Calculated properties

r2SCAN meta-GGA run on ScIrPtZn in Pmmm finished: interband contribution to ε2 at 3 eV = 17, interband contribution to ε2 at 5 eV = 9.2
r2SCAN meta-GGA run on InZnY₂ in P4/mmm, tetragonal finished: interband contribution to ε2 at 3 eV = 15, interband contribution to ε2 at 5 eV = 4.9
r2SCAN meta-GGA run on Ir₄TiCa₂Ge₃ in P4̄m2, tetragonal finished: interband contribution to ε2 at 3 eV = 15, interband contribution to ε2 at 5 eV = 8.1
r2SCAN meta-GGA run on AlCuNiZr in P6₃mc, hexagonal finished: interband contribution to ε2 at 0.5 eV = 35, interband contribution to ε2 at 0.75 eV = 35, interband contribution to ε2 at 1 eV = 26, interband contribution to ε2 at 1.25 eV = 19, interband contribution to ε2 at 1.5 eV = 14, interband contribution to ε2 at 2 eV = 17
r2SCAN meta-GGA run on Nb₂ZrGe₂ in P4/mbm, tetragonal finished: interband contribution to ε2 at 3 eV = 17, interband contribution to ε2 at 5 eV = 13
r2SCAN meta-GGA run on ThV2Al20 in Fd-3m finished: interband contribution to ε2 at 0.5 eV = 151, interband contribution to ε2 at 0.75 eV = 131, interband contribution to ε2 at 1 eV = 92, interband contribution to ε2 at 1.25 eV = 65, interband contribution to ε2 at 1.5 eV = 45, interband contribution to ε2 at 2 eV = 25
r2SCAN meta-GGA run on Ru₅V₃ in Cmmm, orthorhombic finished: interband contribution to ε2 at 0.5 eV = 77, interband contribution to ε2 at 0.75 eV = 77, interband contribution to ε2 at 1 eV = 57, interband contribution to ε2 at 1.25 eV = 59, interband contribution to ε2 at 1.5 eV = 53, interband contribution to ε2 at 2 eV = 54
r2SCAN meta-GGA run on Cu₄Dy₃Ge₄ in Immm, orthorhombic finished: interband contribution to ε2 at 3 eV = 17, interband contribution to ε2 at 5 eV = 9.6
r2SCAN+rVV10 run on YPo in Fm3̄m, cubic finished: interband contribution to ε2 at 0.5 eV = 9.1, interband contribution to ε2 at 0.75 eV = 5.2, interband contribution to ε2 at 1 eV = 4.3, interband contribution to ε2 at 1.25 eV = 3.7, interband contribution to ε2 at 1.5 eV = 3.8, interband contribution to ε2 at 2 eV = 2.9
r2SCAN meta-GGA run on SnMn in P6/mmm, hexagonal finished: interband contribution to ε2 at 0.5 eV = 58, interband contribution to ε2 at 0.75 eV = 48, interband contribution to ε2 at 1 eV = 40, interband contribution to ε2 at 1.25 eV = 35, interband contribution to ε2 at 1.5 eV = 28, interband contribution to ε2 at 2 eV = 21
r2SCAN meta-GGA run on CrZnAl2 in I4/mmm finished: interband contribution to ε2 at 0.5 eV = 46, interband contribution to ε2 at 0.75 eV = 41, interband contribution to ε2 at 1 eV = 26, interband contribution to ε2 at 1.25 eV = 20, interband contribution to ε2 at 1.5 eV = 22, interband contribution to ε2 at 2 eV = 27
r2SCAN meta-GGA run on AgCu₃Sr₂Sb₄ in P4̄m2, tetragonal finished: interband contribution to ε2 at 3 eV = 17, interband contribution to ε2 at 5 eV = 7.0
r2SCAN+rVV10 run on IrRhLa₄Se₂ in P2/m, monoclinic finished: interband contribution to ε2 at 0.5 eV = 5.4, interband contribution to ε2 at 0.75 eV = 6.6, interband contribution to ε2 at 1 eV = 7.7, interband contribution to ε2 at 1.25 eV = 3.7, interband contribution to ε2 at 1.5 eV = 8.2, interband contribution to ε2 at 2 eV = 8.1
r2SCAN meta-GGA run on ScB9N in R-3m finished: interband contribution to ε2 at 0.5 eV = 9.0, interband contribution to ε2 at 0.75 eV = 14, interband contribution to ε2 at 1 eV = 12, interband contribution to ε2 at 1.25 eV = 8.9, interband contribution to ε2 at 1.5 eV = 5.8, interband contribution to ε2 at 2 eV = 2.0
r2SCAN+rVV10 run on La₃Ba₅Se₈ in R3̄m, rhombohedral finished: interband contribution to ε2 at 0.5 eV = 3.5, interband contribution to ε2 at 0.75 eV = 1.2, interband contribution to ε2 at 1 eV = 0.51, interband contribution to ε2 at 1.25 eV = 0.60, interband contribution to ε2 at 1.5 eV = 1.4, interband contribution to ε2 at 2 eV = 0.88
r2SCAN meta-GGA run on Mg3Ag12Ga in P4/mmm finished: interband contribution to ε2 at 3 eV = 6.5, interband contribution to ε2 at 5 eV = 3.4